- GaPt2Mg4Ge [P-6m2]: r2SCAN meta-GGA cell parameter a 4.366 Å, lattice constant c 8.525 Å, mass density 7.432 g cm⁻³, average distance from each atom to its closest neighbor 2.662 Å